PET-OMAD-S (machine-learned potential) run on wurtzite zinc(II) selenide, at a pressure of 3 GPa finished: elastic stiffness c44 = 22.55 GPa, VRH Poisson's ratio = 0.336, polycrystalline P-wave velocity = 4.451 km/s, transverse sound velocity vt of the polycrystalline aggregate = 2.211 km/s, Debye temperature from elastic constants = 265.9 K; vs experimental value: ZnSe (F-43m) at ambient pressure: longitudinal speed of sound = 4.37 km/s, transverse speed of sound = 2.46 km/s, Debye temperature = 276 K; ZnSe (sphalerite, F-43m) at ambient pressure: Poisson's ratio = 0.28 (CVD material)
PET-OMat-S (machine-learned potential) run on HIrS2 (P3m1, #156) finished: elastic stiffness c44 = 0.82 GPa, VRH Poisson's ratio = 0.294
PET-OMat-S (machine-learned potential) run on ordered Cd0.25Mg0.75O (R-3m, #166) finished: elastic stiffness c44 = 78.71 GPa, VRH Poisson's ratio = 0.243, polycrystalline P-wave velocity = 7.265 km/s, transverse sound velocity vt of the polycrystalline aggregate = 4.233 km/s, Debye temperature from elastic constants = 635.6 K
MACE-MPA-0 (machine-learned potential) run on Fe5SiAs (P4/mmm) (remark: doubtful: it relaxed to a cell whose proportions differ from the given one's by over 8%) finished: elastic stiffness c44 = 74.63 GPa, VRH Poisson's ratio = 0.330, polycrystalline P-wave velocity = 5.425 km/s, transverse sound velocity vt of the polycrystalline aggregate = 2.736 km/s, Debye temperature from elastic constants = 396.3 K
PET-OMat-S (machine-learned potential) run on NbRhAu (I4mm) (remark: doubtful: the cell is unstable against strain in DFT) finished: elastic stiffness c44 = 79.64 GPa, VRH Poisson's ratio = 0.381
MACE-MPA-0 (machine-learned potential) run on CoNbP (P-62m, #189) finished: elastic stiffness c44 = 136.4 GPa, VRH Poisson's ratio = 0.324, polycrystalline P-wave velocity = 7.454 km/s, transverse sound velocity vt of the polycrystalline aggregate = 3.801 km/s, Debye temperature from elastic constants = 542.4 K
PET-OMAD-S (machine-learned potential) run on CdKP (P63/mmc, #194) finished: elastic stiffness c44 = 13.63 GPa, VRH Poisson's ratio = 0.232, polycrystalline P-wave velocity = 3.933 km/s, transverse sound velocity vt of the polycrystalline aggregate = 2.324 km/s, Debye temperature from elastic constants = 254.4 K
PET-OMat-S (machine-learned potential) run on GeIrPd3Si3 (R3, #146) finished: elastic stiffness c44 = 7.33 GPa, VRH Poisson's ratio = 0.439
PET-OMat-S (machine-learned potential) run on Cd3Se7Zn4 (R3, #146) finished: elastic stiffness c44 = 18.67 GPa, VRH Poisson's ratio = 0.313, polycrystalline P-wave velocity = 3.874 km/s, transverse sound velocity vt of the polycrystalline aggregate = 2.021 km/s, Debye temperature from elastic constants = 226.8 K
PET-MAD-S 1.6 (machine-learned potential) run on Bi2ScSi2Zr (P4mm, #99) finished: elastic stiffness c44 = 61.21 GPa, VRH Poisson's ratio = 0.240, polycrystalline P-wave velocity = 4.370 km/s, transverse sound velocity vt of the polycrystalline aggregate = 2.556 km/s, Debye temperature from elastic constants = 301.4 K
PET-OMAD-S (machine-learned potential) run on PtO (P42/mmc) finished: elastic stiffness c44 = 41.10 GPa, highest Γ-point phonon frequency of the simulation cell = 631.3 cm⁻¹, VRH Poisson's ratio = 0.409, polycrystalline P-wave velocity = 4.280 km/s, transverse sound velocity vt of the polycrystalline aggregate = 1.679 km/s, Debye temperature from elastic constants = 243.0 K
PET-OMat-S+D3(BJ) (machine-learned potential) run on C3Sn5 (I-42m, #121) finished: elastic stiffness c44 = 67.38 GPa, VRH Poisson's ratio = 0.261, empirically predicted hardness HV = 7.505 GPa, polycrystalline P-wave velocity = 4.844 km/s, transverse sound velocity vt of the polycrystalline aggregate = 2.757 km/s, Debye temperature from elastic constants = 336.2 K
PET-MAD-S 1.6 (machine-learned potential) run on CaSScSe (R3m, #160) finished: elastic stiffness c44 = 59.96 GPa, VRH Poisson's ratio = 0.242, polycrystalline P-wave velocity = 5.919 km/s, transverse sound velocity vt of the polycrystalline aggregate = 3.451 km/s, Debye temperature from elastic constants = 410.5 K
vdW-DF2 run on InNaTe2 (R-3m, #166) finished: elastic stiffness c44 = 12.56 GPa, VRH Poisson's ratio = 0.275, polycrystalline P-wave velocity = 2.807 km/s, transverse sound velocity vt of the polycrystalline aggregate = 1.565 km/s, Debye temperature from elastic constants = 159.8 K
PET-OMat-S (machine-learned potential) run on AgHf2Pd3 (P4mm, #99) finished: elastic stiffness c44 = 59.34 GPa, VRH Poisson's ratio = 0.349, polycrystalline P-wave velocity = 4.080 km/s, transverse sound velocity vt of the polycrystalline aggregate = 1.963 km/s, Debye temperature from elastic constants = 253.0 K
PET-OMat-S (machine-learned potential) run on AgCa2Cd (P4/mmm, #123) finished: elastic stiffness c44 = 23.08 GPa, VRH Poisson's ratio = 0.280, polycrystalline P-wave velocity = 3.474 km/s, transverse sound velocity vt of the polycrystalline aggregate = 1.921 km/s, Debye temperature from elastic constants = 211.7 K